DFT results

B2GP-PLYP-D3(BJ)//ωB97X-D3(BJ) predicts that the gas-phase ion-pair formation e⁻ + ZnEt2(NHMe2) → ZnEt(NHMe2)⁺ + C2H5⁻ + e⁻ (remark: not checked against measurements) has an Eth (thermochemical, 0 K) of 7.83 eV. ωB97X-D3(BJ) gives the product complex of the gas-phase reaction RuCp2 + Si(NH2)4 → Ru(NHSi(NH2)3)Cp + CpH (singlet; second reactant: a molecular model of an amino group; surface modeled: silicon nitride) a H-C internuclear distance for the bond formed in going from reactants to products of 1.10 Å and a Mayer bond index of the H-C bond that the reaction creates of 0.90. transition-state theory on r²SCAN+rVV10 predicts that the reaction HfCl4 → HfCl3* + Cl* (with further changes of bonds) on bare (010) surface plane of NiSi (Pnma indexing, shortest cell edge along b) (1.13 nm² cell, gas at 10 Pa) (remark: this method missed its lab check on sticking probabilities; other bonds change too; the product is barely a minimum; the slab has a lower form) has a log10 of the backward rate constant (s⁻¹) at 250 °C of 12.2. PBEsol predicts that Be on Co's site in fluorite-type CoSi2 (space group Fm-3m) (remark: not checked against measurements) has a hydrostatic strain-induced shift in formation energy at ΔV/V = -1.5% of -10 meV, a hydrostatic strain-induced shift in formation energy at ΔV/V = +1.5% of 5 meV, a formation energy shift under -2% in-plane biaxial strain on (001) of 14 meV, a formation energy shift under +2% in-plane biaxial strain on (001) of 17 meV, a formation energy change ΔE_form (uniaxial stress ∥ [100], -1% strain) of 0 meV and a formation energy change ΔE_form (uniaxial stress ∥ [100], +1% strain) of 3 meV. ωB97M-V//ωB97X-D3(BJ) predicts that the gas-phase dissociation SeMe(NCO)⁺ → SeMe⁺ + NCO (remark: not checked against measurements) has a dissociation energy D_0 of 2.91 eV. r²SCAN predicts that L10 TiGa (remark: not checked against measurements) has a ħ²ω_p² (Drude, E ∥ a) of 28.6 eV² and a squared Drude plasma frequency (ħω_p)² along c of 19.5 eV². transition-state theory on r²SCAN+rVV10 predicts that MoO2Cl2 adsorbed on a full inhibitor layer of ethanethiol (bound by EtSH + OH* → C2H5S* + H2O; 4.5 per nm²) on amorphous Al2O3 film surface with an areal OH density of 7.2/nm² (1.11 nm² cell) (remark: not checked against measurements; one patch of a glass that a learned potential made; the slab has a lower form; with estimated vibrations) has an Arrhenius activation energy for molecular desorption (400 °C) of 0.91 eV, a log10 of the desorption prefactor of the molecularly adsorbed species in s⁻¹ at 400 °C of 18.8, a log10 of the molecular desorption rate constant in s⁻¹ at 250 °C of 10.0, a log10 of the molecular desorption rate constant in s⁻¹ at 400 °C of 12.0 and a log10 of the molecular desorption rate constant in s⁻¹ at 550 °C of 13.2. ωB97M-V/SMD//B3LYP-D4 with no outer waters predicts that the reaction [Zn(C2H3O2)(H2O)5]⁺ + C2H3O2⁻ ⇌ [Zn(C2H3O2)2(H2O)4] + H2O in water (ligand, in any protonation state: acetate) (remark: this method missed its lab check; the method's mean absolute error on like measurements is 8.1 log units) has a log K for binding at 25 °C of 5.1 and a ΔG° of reaction at 25 °C of -29.0 kJ mol⁻¹. r²SCAN+rVV10 gives the reaction Ru(acac)2(CO)2 → Ru(acac)2(CO)* + CO* (Ru(acac)2(CO)2 = bis(acetylacetonato)dicarbonylruthenium) at a full inhibitor layer of (dimethylamino)trimethylsilane (bound by SiMe3(NMe2) → SiC5H14N* + ½ H2; 1.9 per nm²) on pristine Ru(0001) (1.57 nm² cell) (remark: not checked against measurements; a lower path may exist; the inhibitors move aside, over an unknown barrier; the top may be a constrained point on the way into the layer) an ETS − E(separated reactants) of -0.14 eV and a change in transition-state energy due to the inhibitor (inhibited − uninhibited, most favorable site on each) of 3.67 eV. scalar-relativistic PBE0 gives the Ar–Sc pair (neutral atoms, isolated) (lowest electronic state found, relative to the separate atoms) (remark: not checked against measurements) an energy relative to the separated atoms at R = 1.1 Å of 61.80 eV, an energy relative to the separated atoms at R = 1.2 Å of 43.20 eV, an energy relative to the separated atoms at R = 1.3 Å of 30.35 eV, an energy relative to the separated atoms at R = 1.4 Å of 21.36 eV, an energy relative to the separated atoms at R = 1.5 Å of 14.96 eV and an energy relative to the separated atoms at R = 1.6 Å of 10.41 eV. RPBE//rev-vdW-DF2 predicts that the reaction step from Al(CH3)3I* and MoI3* to Al(CH3)2I* and Mo(CH3)I3* on the Mo(110) facet (remark: an adsorbate has partly split; a pose with a barely broken bond is lower; a bond is so stretched that an adsorbate may be little more than its pieces; close to its periodic image, so may depend on the cell's size; the barrier may be far too high, as the path may not begin at the reactant's lowest pose; only an estimate, as no saddle converged; a reactant or product has no intact minimum) has a barrier height from the separately adsorbed reactants of 0.75 eV. scalar-relativistic ωB97M-V gives the C–Na pair (neutral atoms, isolated) (lowest electronic state found, head-on collision, by centre-of-mass energy) (remark: not checked against measurements) a classical turning point at 1 eV of 1.579 Å, a classical turning point at 3 eV of 1.461 Å, a classical turning point at 10 eV of 1.175 Å, a classical turning point at 30 eV of 0.875 Å, a classical turning point at 100 eV of 0.620 Å and a classical turning point at 300 eV of 0.4347 Å. r²SCAN ΔSCF on r²SCAN+rVV10 geometries predicts that a surface O atom (bonded to H and Si, and to Si of the adsorbate; donating an H bond to O; 0.3 Å below the adsorbate-free surface's top heavy atom) beside intact adsorbed SiH2 on α-cristobalite SiO2(101) with 4.9 single silanols per nm² (coverage 0.61 per nm²) (remark: its lab check passed, but had no case like this; at best metastable, as a reacted form is lower) has an O 1s binding energy (referenced to the vacuum level of the adsorbate-free surface, calibrated to one measured line) of 539.81 eV, an O 1s core-level shift with respect to the substrate line of 1.84 eV, an O 1s BE shift from the substrate line (initial-state part only) of 1.76 eV and a ΔBE_final(O 1s) vs. substrate peak of 0.08 eV. optB88-vdW//r²SCAN+rVV10 predicts that 1-octanethiol adsorbed on bare W(110) (1.48 nm² cell) (remark: not checked against measurements) has an adsorption energy for molecular (undissociated) adsorption, negative if favorable of -2.30 eV. r²SCAN+rVV10 gives the reaction [C2H3O2]* + Ru(EtCp)2 → EtCp* + [C2H3O2]Ru(EtCp) (Ru(EtCp)2 = bis(ethylcyclopentadienyl)ruthenium) at a full inhibitor layer of acetic acid (bound by AcOH + OH* → C2H3O2* + H2O; 3.4 per nm²), less one molecule per cell, on amorphous WO3 slab with a surface OH density of 4.1 per nm², modeling the native oxide on tungsten (1.46 nm² cell) (remark: not checked against measurements; may be too low, as electrons probably enter the slab's coarsely sampled conduction band; one patch of a glass that a learned potential made) a reaction energy from the separated reactants to the separated products of 2.94 eV. HSE06 gives a substitutional nitrogen impurity (N_O) in amorphous In-Ga-Zn-O of composition In:Ga:Zn = 2:3:1 (at an O site originally bonded to Ga at 1.86 Å, In at 2.05 Å, Ga at 2.23 Å) (remark: a learned potential made the glass; not checked against measurements, and a related check on crystals missed; the RPA puts such levels lower in energy; one site in one model; may include the glass's own relaxation) a (+/-) defect level below the bottom of the conduction band of 0.87 eV. r²SCAN+rVV10 gives the etch step NF3(g) → F (on 1 Pt) + NF2 (on 1 Pt) (NF3 breaking its N-F bond) on pristine Pt(111) surface (1.07 nm² cell) (remark: not checked against measurements; its electronic state is in doubt) an intrinsic barrier from the adsorbed state of 0.26 eV, a transition-state energy vs. reactants at infinite separation of -0.07 eV, a reverse reaction barrier of 1.53 eV and an effective barrier, defined as the largest rise from any state to a later state of 0.26 eV. ωB97X-D3(BJ) gives gaseous GeF(OH)3⁺ (doublet, cation of: fluorotrihydroxygermane) a min. Hirshfeld spin pop. per OH ligand of 0.00 and a maximum integrated Hirshfeld spin density on one hydroxyl ligand of 0.51. LAK on r²SCAN geometries gives an O atom (bonded to 1 In and 3 Zn; 3.46 Å from the defect) at interstitial H (charge +1; as a hydroxyl; nearest metals Zn at 2.5 Å, Zn at 2.5 Å, Zn at 2.6 Å, Zn at 2.7 Å and Zn at 2.8 Å) in amorphous In-Zn mixed oxide with a molar In-to-Zn ratio of 1:5 (remark: such values missed their lab check; a learned potential made the glass; includes a lasting rearrangement of the glass) a ¹⁷O C_Q of 3.94 MHz. HSE06 band edges on the r²SCAN+rVV10 line-up predicts that a tetragonal PbTiO3(001) thin film (space group P4mm) with palladium (001) top and bottom electrodes shorted together (17 cation planes thick, ending in PbO, fcc Pd strained to fit the film, abrupt single-domain model) (remark: this method missed its lab check) has an electron Schottky barrier height with polarization pointing away from the interface of 1.93 eV, an n-type SBH (polarization into the interface) of 1.14 eV, a hole injection barrier at the electrode from which the polarization points away of 0.99 eV and a hole Schottky barrier height with polarization pointing toward the interface of 1.77 eV. PBE0-D3(BJ) gives the gas-phase reaction NbCl5 + NH3 → NbCl4(NH2) + HCl (remark: not checked against measurements) an enthalpy change of the reaction at 298 K of 22.3 kJ mol⁻¹ and a ΔrS(298 K, 1 bar) of 3 J/(mol K). PBE0-D3(BJ)//ωB97X-D3(BJ) gives the gas-phase ion-pair formation e⁻ + AlH2(iBu) → AlH2⁻ + iBu⁺ (rearranged) + e⁻ (remark: not checked against measurements) an Eth (thermochemical, 0 K) of 8.59 eV. ωB97M-V/SMD//B3LYP-D4 predicts that Si–C bond cleavage by aqueous HF2⁻ in the low-k organosilicate cluster model SiF3-CH3 (4 further explicit waters, etchant at 1 mol/L, associative path) (remark: this method missed its lab check) has a product-complex free energy at 25 °C, referenced to the free reactants of -130.6 kJ mol⁻¹. RPBE gives S substituting for Si at the coincidence interface of Si-terminated CoSi2(111) with N-terminated wurtzite AlN(000-1) (one solute atom per 1.10 nm², matched at 9:13 surface cells, rotated by 13.9°, AlN strained by 0.7% and 0.7%) (remark: not checked against measurements; an idealized interface, with no sites tried inside the AlN) an impurity segregation energy at the most favourable site with respect to a substitutional lattice site in bulk CoSi2 (negative = exothermic) of -0.75 eV.